Computed values

H interstitial located at the Sigma 5 (310)[001] symmetric tilt boundary in fluorite NiSi₂, one solute atom per 0.92 nm² by RPBE (remark: not checked against measurements; the fracture surfaces are metastable; the cut leaves faces that lie above the crystal's plain ones) => Rice-Wang change in the work of separation per solute atom (negative if embrittling) (solute at its most stable site on either fracture surface) -0.74 eV
F-doped (112̄1)[11̄00] symmetric tilt GB in hcp Ru, one solute atom per 0.84 nm² by PBEsol (remark: only its sign in r2SCAN was checked against measurements) => Rice-Wang change in the work of separation per solute atom (negative if embrittling) (solute at its most stable site on either fracture surface) -4.75 eV
bcc Mo Σ3 (112)[11̄0] symmetric tilt grain boundary containing Pd solute, one solute atom per 0.73 nm² by r2SCAN (remark: only its sign was checked against measurements) => Rice-Wang change in the work of separation per solute atom (negative if embrittling) (solute at its most stable site on either fracture surface) -1.11 eV, change in the work of separation per area (solute at its most stable site on either fracture surface) -0.24 J/m²
Si substituting for Ni at the Σ3 (112)[1-10] symmetric tilt grain boundary in CsCl-type NiAl, one solute atom per 0.80 nm² by RPBE (remark: not checked against measurements) => Rice-Wang change in the work of separation per solute atom (negative if embrittling) (solute at its most stable site on either fracture surface) -1.45 eV
interstitial N at the coincidence interface of tetragonal WSi2(110) with N-terminated TiN(111), one solute atom per 0.71 nm², matched at 4:9 surface cells, rotated by 0.2°, TiN strained by 1.2% and 0.4% by r2SCAN (remark: this method missed its lab check; an idealized interface, with no sites tried inside the TiN; the fracture surfaces are metastable) => Rice-Wang change in the work of separation per solute atom (negative if embrittling) (solute on the WSi2 fracture surface) -0.47 eV, change in the work of separation per area (solute on the WSi2 fracture surface) -0.11 J/m²
O at the fcc Cu Σ17(410)[001] symmetric tilt grain boundary, one solute atom per 0.79 nm² by r2SCAN (remark: only its sign was checked against measurements) => Rice-Wang change in the work of separation per solute atom (negative if embrittling) (solute at its most stable site on either fracture surface) -0.91 eV, change in the work of separation per area (solute at its most stable site on either fracture surface) -0.18 J/m²
Ni at the coincidence interface of Cu(111) with Si-terminated 3C-SiC(111), one solute atom per 0.72 nm², matched at 13:9 surface cells, rotated by 13.9°, SiC strained by -1.4% and -1.4% by PBEsol (remark: the same calculation in r2SCAN missed its lab check; an idealized interface, with no sites tried inside the SiC; the conductor would break within itself first; includes a transfer of charge that parted faces wouldn't have) => Rice-Wang change in the work of separation per solute atom (negative if embrittling) (solute on the SiC fracture surface) 0.35 eV
Mo at the Rh(111)/α-Al₂O₃(0001) coincidence interface with Al-terminated α-Al₂O₃, one solute atom per 0.75 nm², matched at 3:1 surface cells, rotated by 30°, Al2O3 strained by -2.2% and -2.2% by r2SCAN (remark: this method missed its lab check; an idealized interface, with no sites tried inside the Al2O3; the cell's two interfaces act on each other across the thin layer; the host has moments that may be an artifact) => Rice-Wang change in the work of separation per solute atom (negative if embrittling) (solute on the Rh fracture surface) -0.08 eV, change in the work of separation per area (solute on the Rh fracture surface) -0.02 J/m²
interstitial F at the metastable form of the coincidence interface of Al3Sc(111) with N-terminated wurtzite AlN(000-1), one solute atom per 1.16 nm², matched at 4:13 surface cells, rotated by 13.9°, AlN strained by 3.2% and 3.2% by PBEsol (remark: the same calculation in r2SCAN missed its lab check; an idealized interface, with no sites tried inside the AlN; the clean interface may be only metastable; the conductor would break within itself first; the fracture surfaces are metastable; includes a transfer of charge that parted faces wouldn't have) => Rice-Wang change in the work of separation per solute atom (negative if embrittling) (solute on the AlN fracture surface) 2.08 eV
Co-segregated Mo(001)/TiN(001) coincidence interface, one solute atom per 0.79 nm², matched at 8:9 surface cells, rotated by 45°, TiN strained by -0.7% and -0.7% by r2SCAN (remark: this method missed its lab check; an idealized interface, with no sites tried inside the TiN) => Rice-Wang change in the work of separation per solute atom (negative if embrittling) (solute on the Mo fracture surface) 1.11 eV, change in the work of separation per area (solute on the Mo fracture surface) 0.22 J/m²
C solute at the Σ7(321)[1̄11] STGB of fcc Ir, one solute atom per 0.83 nm² by PBEsol (remark: only its sign in r2SCAN was checked against measurements) => Rice-Wang change in the work of separation per solute atom (negative if embrittling) (solute at its most stable site on either fracture surface) -1.13 eV
Cl substituting for Mo at the coincidence interface of tetragonal MoSi2(110) with β-Si3N4(0001), one solute atom per 0.53 nm², matched at 3:1 surface cells, rotated by 29.9°, Si3N4 strained by 3.1% and 2.8% by PBEsol (remark: the same calculation in r2SCAN missed its lab check; an idealized interface, with no sites tried inside the Si3N4; the fracture surfaces are metastable; includes a transfer of charge that parted faces wouldn't have) => Rice-Wang change in the work of separation per solute atom (negative if embrittling) (solute on the Si3N4 fracture surface) -1.03 eV
H at the coincidence-site interface formed by Cu(111) and wurtzite-type AlN(0001) with Al termination, one solute atom per 0.72 nm², matched at 13:9 surface cells, rotated by 13.9°, AlN strained by -2.2% and -2.2% by PBEsol (remark: the same calculation in r2SCAN missed its lab check; an idealized interface, with no sites tried inside the AlN; the conductor would break within itself first; includes a transfer of charge that parted faces wouldn't have) => Rice-Wang change in the work of separation per solute atom (negative if embrittling) (solute on the AlN fracture surface) -1.01 eV
Cl substituting for Al at the Σ5 (310)[001] symmetric tilt grain boundary in θ-CuAl2, one solute atom per 0.91 nm² by PBEsol (remark: not checked against measurements) => Rice-Wang change in the work of separation per solute atom (negative if embrittling) (solute left where the cleavage finds it) -1.58 eV
Σ5 (210)[001] symmetric tilt grain boundary in CsCl-type RuAl containing interstitial H, one solute atom per 1.19 nm² by RPBE (remark: not checked against measurements) => Rice-Wang change in the work of separation per solute atom (negative if embrittling) (solute left where the cleavage finds it) -0.61 eV
interstitial B at the tetragonal WSi₂(110)/Si-terminated 3C-SiC(111) coincidence interface, one solute atom per 0.71 nm², matched at 4:9 surface cells, rotated by 0.2°, SiC strained by -1.7% and -2.5% by PBEsol (remark: the same calculation in r2SCAN missed its lab check; an idealized interface, with no sites tried inside the SiC; includes a transfer of charge that parted faces wouldn't have) => Rice-Wang change in the work of separation per solute atom (negative if embrittling) (solute on the SiC fracture surface) -1.45 eV
S replacing Al at the coincidence heterointerface of IrAl(110) and the Ta-terminated (0001) face of WC-prototype TaN, one solute atom per 1.14 nm², matched at 9:16 surface cells, rotated by 5.9°, TaN strained by -0.4% and -4.2% by r2SCAN (remark: this method missed its lab check; an idealized interface, with no sites tried inside the TaN; the host has moments that may be an artifact; the conductor would break within itself first) => Rice-Wang change in the work of separation per solute atom (negative if embrittling) (solute on the IrAl fracture surface) -1.28 eV, change in the work of separation per area (solute on the IrAl fracture surface) -0.18 J/m²
Cu substituting for Al at the Σ3 (112)[1-10] symmetric tilt grain boundary in L12 Al3Sc, one solute atom per 1.64 nm² by r2SCAN (remark: not checked against measurements; the host has moments that may be an artifact; the cut leaves faces that lie above the crystal's plain ones) => Rice-Wang change in the work of separation per solute atom (negative if embrittling) (solute at its most stable site on either fracture surface) -0.25 eV, change in the work of separation per area (solute at its most stable site on either fracture surface) -0.02 J/m², free-surface segregation energy from a substitutional site in bulk Al3Sc (negative if bound) (solute at its most stable site on either fracture surface) -0.28 eV
H at the Cu(111)/β-Si₃N₄(0001) coincidence interface, one solute atom per 0.50 nm², matched at 9:1 surface cells, rotated by 0°, Si3N4 strained by -0.3% and -0.3% by r2SCAN (remark: this method missed its lab check; an idealized interface, with no sites tried inside the Si3N4; the fracture surfaces are metastable; the conductor would break within itself first; includes a transfer of charge that parted faces wouldn't have) => Rice-Wang change in the work of separation per solute atom (negative if embrittling) (solute on the Si3N4 fracture surface) -0.95 eV, change in the work of separation per area (solute on the Si3N4 fracture surface) -0.31 J/m²
Ta at the coincidence interface of Mo(110) with Ta-terminated WC-type TaN(0001), one solute atom per 1.05 nm², matched at 15:14 surface cells, rotated by 0.4°, TaN strained by 1.4% and -0.7% by r2SCAN (remark: this method missed its lab check; an idealized interface, with no sites tried inside the TaN; the host has moments that may be an artifact) => Rice-Wang change in the work of separation per solute atom (negative if embrittling) (solute on the TaN fracture surface) 1.58 eV, change in the work of separation per area (solute on the TaN fracture surface) 0.24 J/m²
P substituting for Si at the coincidence interface of tetragonal MoSi2(110) with Si-terminated 3C-SiC(111), one solute atom per 0.71 nm², matched at 4:9 surface cells, rotated by 0.1°, SiC strained by -2% and -2.3% by PBEsol (remark: the same calculation in r2SCAN missed its lab check; an idealized interface, with no sites tried inside the SiC) => Rice-Wang change in the work of separation per solute atom (negative if embrittling) (solute on the MoSi2 fracture surface) 0.19 eV
Mn at the coincidence interface of Rh(111) with β-Si3N4(0001), one solute atom per 1.56 nm², matched at 25:3 surface cells, rotated by 30°, Si3N4 strained by 2% and 2% by r2SCAN (remark: this method missed its lab check; an idealized interface, with no sites tried inside the Si3N4; the host has moments that may be an artifact; includes a transfer of charge that parted faces wouldn't have) => Rice-Wang change in the work of separation per solute atom (negative if embrittling) (solute on the Si3N4 fracture surface) 0.28 eV, change in the work of separation per area (solute on the Si3N4 fracture surface) 0.03 J/m²
S on the Mo site at the coincidence interface between tetragonal MoSi₂(110) and Ti-terminated TiN(111), one solute atom per 0.71 nm², matched at 4:9 surface cells, rotated by 0.1°, TiN strained by 0.9% and 0.6% by RPBE (remark: the same calculation in r2SCAN missed its lab check; an idealized interface, with no sites tried inside the TiN; the conductor would break within itself first) => Rice-Wang change in the work of separation per solute atom (negative if embrittling) (solute on the TiN fracture surface) -3.98 eV
Sn substituting for Co at the Σ11 (113)[1-10] symmetric tilt grain boundary in fluorite CoSi2, one solute atom per 0.94 nm² by r2SCAN (remark: not checked against measurements; the host has moments that may be an artifact; the fracture surfaces are metastable) => Rice-Wang change in the work of separation per solute atom (negative if embrittling) (solute left where the cleavage finds it) -2.98 eV, change in the work of separation per area (solute left where the cleavage finds it) -0.51 J/m², free-surface segregation energy from a substitutional site in bulk CoSi2 (negative if bound) (solute left where the cleavage finds it) -3.94 eV